Calculated properties

Calculations on Ag3AuS2 in Ibam with DFT (r2SCAN) (remark: doubtful: it relaxed to a cell whose proportions differ from the given one's by over 8%) yield a formation energy of -0.13 eV/atom.